Computed values

At the ωB97M-V/SMD//B3LYP-D4 level, the aqueous reaction H2O2 + Si(OH)2(OSiH3)2 → Si(OH)2(OOH)(OSiH3) + SiH3(OH) (undissociated molecules at 1 mol/L in pure water, no explicit solvent) (remark: checked against only a few measurements) shows a change in Gibbs energy on reaction at 25 °C of 30.9 kJ mol⁻¹ and a change in electronic energy on reaction of 31.0 kJ mol⁻¹. At the PBE0-D3(BJ)/SMD//B3LYP-D4 level, H$_{2}$O + Al(OH)$_{2}$(OAlF$_{2}$(H$_{2}$O))(H$_{2}$O) = AlF$_{2}$(OH)(H$_{2}$O) + Al(OH)$_{3}$(H$_{2}$O) (aqueous, left to right) (1 M in pure H2O, no dissociation, no explicit solvent waters) (remark: checked against only a few measurements) shows a change in Gibbs energy on reaction at 25 °C of 41.6 kJ mol⁻¹. According to ωB97M-V/C-PCM//B3LYP-D4, the aqueous-phase process H$_{3}$PO$_{4}$ + Ge(OH)(GeH$_{3}$)$_{3}$ → H$_{2}$O + P(O)(OH)$_{2}$(OGe(GeH$_{3}$)$_{3}$) (1 M in pure H2O, no dissociation, no explicit solvent waters) (remark: checked against only a few measurements) has a change in Gibbs energy on reaction at 25 °C of -5.3 kJ mol⁻¹. At the LC-ωPBE-D3(BJ)/SMD//B3LYP-D4 level, the aq. reaction producing SiH$_{2}$F(OH) + AsH$_{3}$ from HF + SiH$_{2}$(OH)(AsH$_{2}$) (1 M in pure H2O, no dissociation, no explicit solvent waters) (remark: checked against only a few measurements; the continuum hydrates HF too weakly) shows a change in Gibbs energy on reaction at 25 °C of -107.5 kJ mol⁻¹. At the LC-ωPBE-D3(BJ)/SMD//B3LYP-D4 level, the aq. reaction producing HCl + SiCl$_{2}$(OH)$_{2}$ from H$_{2}$O + SiCl$_{3}$(OH) (1 M in pure H2O, no dissociation, no explicit solvent waters) (remark: checked against only a few measurements) shows a change in Gibbs energy on reaction at 25 °C of -21.6 kJ mol⁻¹. At the DLPNO-CCSD(T)/CBS//B3LYP-D4 plus ωB97M-V/SMD solvation level, the aqueous reaction CH3C(O)OOH + [Si(OH)3(BH3)]⁻ → CH3COOH + [Si(OH)3(OBH3)]⁻ (undissociated molecules at 1 mol/L in pure water, no explicit solvent) (remark: checked against only a few measurements) shows a change in Gibbs energy on reaction at 25 °C of -499.0 kJ mol⁻¹. At the LC-ωPBE-D3(BJ)/SMD//B3LYP-D4 level, H$_{3}$PO$_{4}$ + SiF$_{3}$(OAs(OH)$_{2}$) → SiF$_{3}$(OP(O)(OH)$_{2}$) + As(OH)$_{3}$ (aqueous phase) (1 M in pure H2O, no dissociation, no explicit solvent waters) (remark: checked against only a few measurements) shows a change in Gibbs energy on reaction at 25 °C of 19.8 kJ mol⁻¹. According to PBE0-D3(BJ)/SMD//B3LYP-D4, the aqueous reaction HOOCCOOH + In(OH)2(OIn(OH)2(H2O))(H2O) → In(OH)2(OC(O)(C(O)(OH)))(H2O) + In(OH)3(H2O) (1 M in pure H2O, no dissociation, no explicit solvent waters) (remark: checked against only a few measurements) has a change in Gibbs energy on reaction at 25 °C of -9.4 kJ mol⁻¹. At the r2SCAN-D4/SMD//B3LYP-D4 level, the aq. reaction producing InBrCl$_{2}$(H$_{2}$O) + SbH$_{3}$ from HBr + InCl$_{2}$(SbH$_{2}$)(H$_{2}$O) (1 M in pure H2O, no dissociation, no explicit solvent waters) (remark: checked against only a few measurements) shows a change in Gibbs energy on reaction at 25 °C of -25.9 kJ mol⁻¹. At the r2SCAN-D4/SMD//B3LYP-D4 level, the aqueous process yielding SiF$_{3}$(OP(O)(OH)$_{2}$) + SiH$_{3}$(OH) from SiF$_{3}$(OSiH$_{3}$) + H$_{3}$PO$_{4}$ (1 M in pure H2O, no dissociation, no explicit solvent waters) (remark: checked against only a few measurements) shows a change in Gibbs energy on reaction at 25 °C of 24.9 kJ mol⁻¹. At the ωB97M-V/C-PCM//B3LYP-D4 level, the transformation of Ge(OH)$_{3}$(OGeF$_{2}$(OH)) into GeF$_{2}$(OH)(OOH) and Ge(OH)$_{4}$ by reaction with H$_{2}$O$_{2}$ under aqueous conditions (1 M in pure H2O, no dissociation, no explicit solvent waters) (remark: checked against only a few measurements) shows a change in Gibbs energy on reaction at 25 °C of 27.5 kJ mol⁻¹. According to PBE0-D3(BJ)/SMD//B3LYP-D4, the aq. reaction producing GeHF(SiH$_{3}$)$_{2}$ + GeH$_{4}$ from HF + GeH(GeH$_{3}$)(SiH$_{3}$)$_{2}$ (1 M in pure H2O, no dissociation, no explicit solvent waters) (remark: checked against only a few measurements; the continuum hydrates HF too weakly) has a change in Gibbs energy on reaction at 25 °C of 3.6 kJ mol⁻¹. According to DLPNO-CCSD(T)/CBS//B3LYP-D4 plus ωB97M-V/SMD solvation, the transformation of B(NH$_{2}$)$_{2}$(NHB(OH)$_{2}$) into B(NH$_{2}$)$_{3}$ and BF(OH)$_{2}$ by reaction with HF under aqueous conditions (1 M in pure H2O, no dissociation, no explicit solvent waters) (remark: ωB97M-V favors borates' fluorination far too much, to judge by measurements; the continuum hydrates HF too weakly) has a change in Gibbs energy on reaction at 25 °C of -47.4 kJ mol⁻¹. At the LC-ωPBE-D3(BJ)/SMD//B3LYP-D4 level, the aq. reaction producing AsH$_{3}$ + InBr(OH)$_{2}$(H$_{2}$O) from HBr + In(OH)$_{2}$(AsH$_{2}$)(H$_{2}$O) (1 M in pure H2O, no dissociation, no explicit solvent waters) (remark: checked against only a few measurements) shows a change in Gibbs energy on reaction at 25 °C of -65.8 kJ mol⁻¹. At the ωB97M-V/SMD//B3LYP-D4 level, the solution-phase process Si(OH)$_{3}$(N(CH$_{3}$)$_{2}$) + HF → CH$_{3}$(NHCH$_{3}$) + SiF(OH)$_{3}$ (solvent: water) (1 M in pure H2O, no dissociation, no explicit solvent waters) (remark: checked against only a few measurements; the continuum hydrates HF too weakly) shows a change in Gibbs energy on reaction at 25 °C of -96.8 kJ mol⁻¹ and a change in electronic energy on reaction of -89.8 kJ mol⁻¹. At the DLPNO-CCSD(T)/CBS//B3LYP-D4 plus ωB97M-V/SMD solvation level, the aq. reaction producing H$_{2}$O + GaCl$_{2}$(OPH$_{2}$)(H$_{2}$O) from H$_{2}$O$_{2}$ + GaCl$_{2}$(PH$_{2}$)(H$_{2}$O) (1 M in pure H2O, no dissociation, no explicit solvent waters) (remark: checked against only a few measurements) shows a change in Gibbs energy on reaction at 25 °C of -333.8 kJ mol⁻¹. At the r2SCAN-D4/SMD//B3LYP-D4 level, the aq. reaction producing Si(OOH)(SiH$_{3}$)$_{3}$ + H$_{2}$ from H$_{2}$O$_{2}$ + SiH(SiH$_{3}$)$_{3}$ (1 M in pure H2O, no dissociation, no explicit solvent waters) (remark: checked against only a few measurements) shows a change in Gibbs energy on reaction at 25 °C of -27.2 kJ mol⁻¹. According to LC-ωPBE-D3(BJ)/SMD//B3LYP-D4, the aq. reaction producing SiH$_{3}$(NH$_{2}$) + SiHF(OH)$_{2}$ from HF + SiH(OH)$_{2}$(NHSiH$_{3}$) (1 M in pure H2O, no dissociation, no explicit solvent waters) (remark: checked against only a few measurements; the continuum hydrates HF too weakly) has a change in Gibbs energy on reaction at 25 °C of -69.1 kJ mol⁻¹. At the ωB97M-V/C-PCM//B3LYP-D4 level, the aqueous reaction HF + H6N2O2Si2 (SMILES O[Si]1(O)N[SiH2]N1) → SiF(OH)2(NHSiH2NH2) (1 M in pure H2O, no dissociation, no explicit solvent waters) (remark: checked against only a few measurements) shows a change in Gibbs energy on reaction at 25 °C of -127.4 kJ mol⁻¹. According to ωB97M-V/C-PCM//B3LYP-D4, the aqueous process yielding Si(OH)$_{2}$(CH$_{2}$Cl)(OP(O)(OH)$_{2}$) + SiH$_{3}$(OH) from H$_{3}$PO$_{4}$ + Si(OH)$_{2}$(CH$_{2}$Cl)(OSiH$_{3}$) (1 M in pure H2O, no dissociation, no explicit solvent waters) (remark: checked against only a few measurements) has a change in Gibbs energy on reaction at 25 °C of 10.1 kJ mol⁻¹. At the LC-ωPBE-D3(BJ)/SMD//B3LYP-D4 level, the aq. reaction producing H$_{2}$O + GeH(GeH$_{3}$)(SiH$_{3}$)(OSiH$_{3}$) from H$_{2}$O$_{2}$ + GeH(GeH$_{3}$)(SiH$_{3}$)$_{2}$ (1 M in pure H2O, no dissociation, no explicit solvent waters) (remark: checked against only a few measurements) shows a change in Gibbs energy on reaction at 25 °C of -405.5 kJ mol⁻¹. At the LC-ωPBE-D3(BJ)/SMD//B3LYP-D4 level, the aqueous reaction HF + H14Si9 (SMILES [SiH2]1[SiH]2[SiH2][SiH]3[SiH2][SiH]1[SiH2][SiH]3[SiH2]2) → H15FSi9 (SMILES F[SiH]1[SiH2][SiH]2[SiH2][SiH2][SiH2][SiH]([SiH2]1)[SiH2]2) (1 M in pure H2O, no dissociation, no explicit solvent waters) (remark: checked against only a few measurements; the continuum hydrates HF too weakly) shows a change in Gibbs energy on reaction at 25 °C of -59.8 kJ mol⁻¹. According to r2SCAN-D4/SMD//B3LYP-D4, the aq. reaction producing CH$_{3}$COOH + GeF$_{2}$(OH)(SiH$_{3}$) from CH$_{3}$C(O)OOH + GeHF$_{2}$(SiH$_{3}$) (1 M in pure H2O, no dissociation, no explicit solvent waters) (remark: checked against only a few measurements) has a change in Gibbs energy on reaction at 25 °C of -374.9 kJ mol⁻¹. At the r2SCAN-D4/SMD//B3LYP-D4 level, the aqueous reaction H2O2 + Ge(OH)(GeH3)2(SiH3) → H2O + Ge(OH)(GeH3)(SiH3)(OGeH3) (undissociated molecules at 1 mol/L in pure water, no explicit solvent) (remark: checked against only a few measurements) shows a change in Gibbs energy on reaction at 25 °C of -355.4 kJ mol⁻¹. According to ωB97M-V/SMD//B3LYP-D4, the aq. reaction producing GaCl$_{3}$(H$_{2}$O) + SbH$_{3}$ from HCl + GaCl$_{2}$(SbH$_{2}$)(H$_{2}$O) (1 M in pure H2O, no dissociation, no explicit solvent waters) (remark: checked against only a few measurements) has a change in Gibbs energy on reaction at 25 °C of -48.9 kJ mol⁻¹ and a change in electronic energy on reaction of -42.6 kJ mol⁻¹. At the LC-ωPBE-D3(BJ)/SMD//B3LYP-D4 level, the aqueous reaction HF + Si(OH)3(NHSi(OH)3) → Si(OH)3(NH2) + SiF(OH)3 (undissociated molecules at 1 mol/L in pure water, no explicit solvent) (remark: checked against only a few measurements; the continuum hydrates HF too weakly) shows a change in Gibbs energy on reaction at 25 °C of -70.8 kJ mol⁻¹. According to r2SCAN-D4/SMD//B3LYP-D4, the aqueous reaction CH3C(O)OOH + Ge(GeH3)3(SiH2OH) → CH3COOH + Ge(GeH3)3(OSiH2OH) (undissociated molecules at 1 mol/L in pure water, no explicit solvent) (remark: checked against only a few measurements) has a change in Gibbs energy on reaction at 25 °C of -424.9 kJ mol⁻¹. According to LC-ωPBE-D3(BJ)/SMD//B3LYP-D4, the aqueous reaction H3PO4 + Si(OH)3(OSiF2(OSi(OH)3)) → SiF2(OSi(OH)3)(OP(O)(OH)2) + Si(OH)4 (1 M in pure H2O, no dissociation, no explicit solvent waters) (remark: checked against only a few measurements) has a change in Gibbs energy on reaction at 25 °C of 13.5 kJ mol⁻¹. At the DLPNO-CCSD(T)/CBS//B3LYP-D4 plus ωB97M-V/SMD solvation level, the aq. reaction producing TeBr(GeH$_{3}$) + GeH$_{2}$Br(OH) from Br$_{2}$ + Te(GeH$_{3}$)(GeH$_{2}$OH) (1 M in pure H2O, no dissociation, no explicit solvent waters) (remark: checked against only a few measurements) shows a change in Gibbs energy on reaction at 25 °C of -145.9 kJ mol⁻¹. At the PBE0-D3(BJ)/SMD//B3LYP-D4 level, the aqueous reaction HF + Sc(OH)2(NHSc(OH)2(H2O))(H2O) → Sc(OH)2(NH2)(H2O) + ScF(OH)2(H2O) (undissociated molecules at 1 mol/L in pure water, no explicit solvent) (remark: checked against only a few measurements; the continuum hydrates HF too weakly) shows a change in Gibbs energy on reaction at 25 °C of -106.3 kJ mol⁻¹. According to ωB97M-V/C-PCM//B3LYP-D4, the aqueous reaction H2O2 + [Si(OH)3(OGa(OH)3)]⁻ → [Ga(OH)3(OOH)]⁻ + Si(OH)4 (1 M in pure H2O, no dissociation, no explicit solvent waters) (remark: checked against only a few measurements) has a change in Gibbs energy on reaction at 25 °C of 25.8 kJ mol⁻¹. At the LC-ωPBE-D3(BJ)/SMD//B3LYP-D4 level, the aqueous reaction Br2 + In(OH)2(NH2)(H2O) → NH2Br + InBr(OH)2(H2O) (undissociated molecules at 1 mol/L in pure water, no explicit solvent) (remark: checked against only a few measurements) shows a change in Gibbs energy on reaction at 25 °C of -17.7 kJ mol⁻¹.